DFT results

bixbyite In2O3 (Ia-3), carbon replacing indium, In site of point symmetry C2, +1 charge state, C displaced on relaxation to an interstitial-like position next to the vacated site by PBEsol (partly with r2SCAN force constants) + T-matrix (remark: not checked against measurements; the defect's scattering is probably a little low; a charged defect's resonance can depend on the cell's size; rough, as an atom is too loosely held to be harmonic) → lowest resonant phonon-scattering frequency (sharp or broad, from the scattering phase shifts) 2.2 THz